Calculated properties

Formula	Symmetry	Functional	Remark	Energy of mixing ΔE_mix (reference states: ZnGa2Se4 and ZnGa2S4, both in space group R3m) [meV per atom]
ordered ZnGa2Se2.5S1.5	Pm	PET-MAD-S 1.6 (machine-learned potential)	doubtful: it includes the strain energy of another functional's geometry	3.276
Ga2ZnSe2S2	Pm	r2SCAN+D3(BJ)	doubtful: it includes the strain energy of another functional's geometry	8.657